Calculated properties

formula	symmetry	system	functional	remark	result
Fe7Co3PdNi3	P4mm	+3.6% shear strain between [001] and [100]	SevenNet-0 (machine-learned potential)	-	E_strained − E_unstrained 3.173 meV atom⁻¹; shear stress 2.445 GPa
Zn2In2GaGe	P-1	P-1 order with 67% unlike pairs	r²SCAN+SOC	doubtful: it includes the strain energy of another functional's geometry	formation enthalpy 0.11 eV/atom
GaS2	P-1	-	rev-vdW-DF2	-	arithmetic mean of the Voigt and Reuss shear moduli 14.39 GPa; polycrystalline Young's modulus (Hill) 35.70 GPa; ν_VRH 0.240
Cu3NO3Se	R3c	-	M06-2X	-	calculated bandgap energy 4.97 eV
Ba5SrTi4O14	Amm2	at 3 GPa	r2SCAN	doubtful	harmonic mean of the directional hole effective masses 1.404 mₑ
Pd2NiSiGe2	P-4m2	-	MACE-MPA-0 (machine-learned potential)	-	B0 127 GPa
NbMo3	Immm	-	HSE06	-	formation enthalpy -0.10 eV/atom
RbAgC2	P42/mmc	-	LDA	-	harmonic mean of the directional hole effective masses 1.861 mₑ